DFT results

At the a mean-field microkinetic model on RPBE//rev-vdW-DF2 (worse than guessing on published processes) level, thermally activated atomic layer deposition of CoSi on (100)-oriented, Co/Si-terminated CoSi via alternating pulses of Co(acac)3 (first) and SiH₃CH₃ (second) (doses: 10 Pa for 2 s then 100 Pa for 10 s, with 5 s purges, acac: acetylacetonate) (remark: this model missed its lab check; the model has no sink for the precursor's carbon, so any that stays limits growth; no growth of CoSi; that may be false, as this functional puts deposition too far uphill) shows a net number of Co atoms deposited per unit area per cycle at 100 °C of 0.00 atoms/nm², a net number of Si atoms deposited per unit area per cycle at 100 °C of 0.00 atoms/nm², a net number of Co atoms deposited per unit area per cycle at 200 °C of 0.00 atoms/nm², a net number of Si atoms deposited per unit area per cycle at 200 °C of 0.00 atoms/nm², a net number of Co atoms deposited per unit area per cycle at 300 °C of 0.00 atoms/nm² and a net number of Si atoms deposited per unit area per cycle at 300 °C of 0.00 atoms/nm².
At the a mean-field microkinetic model on rev-vdW-DF2 (worse than guessing on published processes) level, CoSi₂-on-CoSi₂(111) thermal ALD (Si-terminated starting surface, CoCl₂ pulse then SiH₂Cl₂ pulse) (doses: 10 Pa for 2 s then 100 Pa for 10 s, with 5 s purges) (remark: this model missed its lab check; growth from the precursor alone may be false; some by-products' volatility is assumed; saturation is unsure, as dense layers rebuild the surface; unlimited, CVD-like growth from an endless supply of gas; the amount may depend on the film's assumed reach) shows a net number of Co atoms deposited per unit area per cycle at 400 °C of 56 atoms/nm² and a net number of Si atoms deposited per unit area per cycle at 400 °C of 98 atoms/nm².